{"compound": "indium zinc oxide (amorphous, 1 In per 5 Zn)", "system": "Zn atom (bonded to 4 O and 1 H; to 4 O without the defect; 1.79 Å from the defect) at an O vacancy with one H 2.3 Å away (charge -1; as H on metal; the missing O was bonded to 1 In and 4 Zn; the metals nearest to the vacant site are Zn at 1.5 Å, Zn at 1.7 Å, Zn at 2.0 Å, Zn at 2.4 Å and In at 2.4 Å)", "method": "LAK on r²SCAN geometries", "remark": "such values missed their lab check; a learned potential made the glass; it may ionize in a larger cell; metals trap two of the electrons, and in HSE06 such forms are almost never as stable as charge +1", "nuclear quadrupole coupling constant C_Q of ⁶⁷Zn [MHz]": 16.6}
{"compound": "gallium zinc oxide (amorphous, 1 Ga per 2 Zn)", "system": "Zn atom (bonded to 3 O; to 4 O without the defect; 1.95 Å from the defect) at an O vacancy (charge 0; the missing O was bonded to 1 Ga and 3 Zn; nearest metals Zn at 1.4 Å, Ga at 1.7 Å, Zn at 1.9 Å, Zn at 2.4 Å and Zn at 3.4 Å)", "method": "r2SCAN", "remark": "such values missed their lab check; a learned potential made the glass", "nuclear quadrupole coupling constant C_Q of ⁶⁷Zn [MHz]": 21.2, "electric field gradient asymmetry parameter": 0.79}
{"compound": "gallium zinc oxide (amorphous, 1 Ga per 5 Zn)", "system": "Zn atom (bonded to 4 O; to 3 O without the defect; 2.54 Å from the defect) at interstitial H (charge +1; as a hydroxyl; nearest metals Zn at 2.4 Å, Zn at 2.5 Å, Zn at 2.6 Å, Zn at 2.6 Å and Ga at 2.8 Å)", "method": "LAK on r²SCAN geometries", "remark": "such values missed their lab check; a learned potential made the glass", "nuclear quadrupole coupling constant C_Q of ⁶⁷Zn [MHz]": 28.0}